| formula | system | functional | remark | harm. freq. [cm^-1] | harmonic wavenumber ν̃ of the deuterated analogue (D instead of H) [cm^-1] |
|---|---|---|---|---|---|
| SiO2(101) (α-cristobalite, 4.9 single silanols/nm²) | band of the Hf-O stretch of O bonded to Hf and Si (mixed with the Si-O stretch of O bonded to Hf and Si; one mode per cell) at the reacting site after the step Hf-O-H* + SiMe3(NMe2) → Hf-O-SiMe3* + HNMe2 (earlier: HfCl4 binds at O-H and loses Cl as HCl, then H2O replaces the grafted group's Cl with OH, releasing HCl (three times)), cell area 1.6 nm² | r2SCAN+rVV10 | such values missed their lab check in r2SCAN+rVV10; the product may have lower forms | 491 | 460 |